DFT results

Calculations on Ga$_5$PAs$_4$ (I-4) ((001) in-plane biaxial strain of -1.5%) with DFT (PBE) yield a strain perpendicular to the (001) plane of 1.249 %.
Calculations on LaLiSb$_2$O$_7$ (I-4m2) ((001) in-plane biaxial strain of -1.5%) with DFT-LDA yield a strain perpendicular to the (001) plane of 2.224 %.
With DFT (PBEsol), we obtain for VCuOTe (P4/nmm) ((001) in-plane biaxial strain of -1%) a strain perpendicular to the (001) plane of 0.711 %.
Calculations on MoMgPb$_2$O$_6$ (I4/m) ((001) in-plane biaxial strain of -3%) with DFT (PBE) yield a strain perpendicular to the (001) plane of 3.514 %.
Calculations on tetragonal germania ((001) in-plane biaxial strain of -0.5%) with DFT (PBEsol) yield a strain perpendicular to the (001) plane of 0.323 %.
With DFT (PBEsol), we obtain for ZnMnTe$_2$ (P-4m2) ((001) in-plane biaxial strain of -0.75%) a strain perpendicular to the (001) plane of 0.923 %.
Calculations on AlInSb$_2$ (I-42d) ((001) in-plane biaxial strain of +3%) with DFT (PBEsol) yield a strain perpendicular to the (001) plane of -3.232 %.
With DFT (PBEsol), we obtain for Rh$_2$WTi (P4/mmm) ((001) in-plane biaxial strain of -0.8%) a strain perpendicular to the (001) plane of 0.735 %.
With DFT (PBE), we obtain for MnFeNi6 (P4/mmm) (+2.4% biaxial strain in the (001) plane) a strain perpendicular to the (001) plane of -2.720 %.
With DFT (PBEsol), we obtain for Sn$_4$SeTe$_3$ (P4/mmm) ((001) in-plane biaxial strain of -3%) a strain perpendicular to the (001) plane of 0.269 %.
With DFT-LDA, we obtain for Ga$_6$Na$_3$K (I4mm) ((001) in-plane biaxial strain of -1.5%) a strain perpendicular to the (001) plane of 0.674 %.
Calculations on rutile vanadium dioxide ((001) in-plane biaxial strain of +0.5%) with DFT (r2SCAN) (remark: doubtful) yield a strain perpendicular to the (001) plane of -0.435 %.
With PBE+D3(BJ), we obtain for alpha-SnO (P4/nmm) (+0.5% biaxial strain in the (001) plane) a strain perpendicular to the (001) plane of -0.337 %.
Calculations on copper(II) oxide (CuO) (P4$_2$/mmc) ((001) in-plane biaxial strain of -0.75%) with DFT (PBE) yield a strain perpendicular to the (001) plane of 0.595 %.
Calculations on Z-phase CrNbN ((001) in-plane biaxial strain of +2.4%) with DFT (PBE) yield a strain perpendicular to the (001) plane of -1.282 %.
With DFT (PBEsol), we obtain for rutile WO2 (P42/mnm) (+1.2% biaxial strain in the (001) plane) a strain perpendicular to the (001) plane of -0.674 %.
With DFT-LDA, we obtain for infinite-layer CuCaO$_2$ ((001) in-plane biaxial strain of +2.4%) a strain perpendicular to the (001) plane of -0.873 %.
Calculations on delta′-dititanium nitride ((001) in-plane biaxial strain of -2.4%) with DFT (PBEsol) yield a strain perpendicular to the (001) plane of 1.385 %.
With DFT (PBEsol), we obtain for Co$_3$Ir$_3$MoTi (P-4m2) ((001) in-plane biaxial strain of +2%) a strain perpendicular to the (001) plane of -1.810 %.
Calculations on MoWGeSi$_3$ (P4mm) ((001) in-plane biaxial strain of +3.6%) with DFT (PBE) yield a strain perpendicular to the (001) plane of -1.211 %.
Calculations on PbHfBa$_2$O$_6$ (P4/mmm) ((001) in-plane biaxial strain of +1%) with DFT (PBE) yield a strain perpendicular to the (001) plane of -0.543 %.
Calculations on Al$_4$AsSb$_3$ (I-42m) ((001) in-plane biaxial strain of +2.4%) with DFT (PBEsol) yield a strain perpendicular to the (001) plane of -2.506 %.
Calculations on GeHf5N8 (I-4) (-0.75% biaxial strain in the (001) plane) with DFT (PBE) yield a strain perpendicular to the (001) plane of 1.488 %.
With DFT (PBEsol), we obtain for bismuth oxyselenide (Bi$_2$O$_2$Se) (I4/mmm) ((001) in-plane biaxial strain of +0.8%) a strain perpendicular to the (001) plane of -0.597 %.
Calculations on Co$_6$NbW (P4/mmm) ((001) in-plane biaxial strain of +2.4%) with DFT (r2SCAN) yield a strain perpendicular to the (001) plane of -2.203 %.
Calculations on WGeSi (I4mm) (+1.5% biaxial strain in the (001) plane) with DFT (PBEsol) yield a strain perpendicular to the (001) plane of -0.603 %.
Calculations on Al$_5$NiCo$_4$ (P4/m) ((001) in-plane biaxial strain of -3.6%) with DFT (PBE) yield a strain perpendicular to the (001) plane of 5.873 %.
Calculations on YSc2N3 (I4/mmm) (+2.4% biaxial strain in the (001) plane) with DFT (r2SCAN) yield a strain perpendicular to the (001) plane of -1.166 %.
Calculations on rutile stannic oxide ((001) in-plane biaxial strain of -0.8%) with DFT (PBEsol) yield a strain perpendicular to the (001) plane of 0.590 %.
Calculations on Pt3Ni3GeSi2 (I-4m2) (-0.75% biaxial strain in the (001) plane) with DFT (PBEsol) yield a strain perpendicular to the (001) plane of 0.888 %.
With DFT (PBEsol), we obtain for SnMg$_2$SiN$_4$ (I-4) ((001) in-plane biaxial strain of +2%) a strain perpendicular to the (001) plane of -2.940 %.
Calculations on InTe$_2$ (P-3m1) ((001) in-plane biaxial strain of -1%) with DFT (PBE) yield a strain perpendicular to the (001) plane of 1.169 %.